formula & symmetry & theory & remark & highest Γ-point phonon frequency [cm-1] \\
\hline
Sc2(CN2)3 & R-3c & r2SCAN & without LO-TO splitting & 2279 \\
NbO2Cl & P21/m & r2SCAN+rVV10 & without LO-TO splitting & 833 \\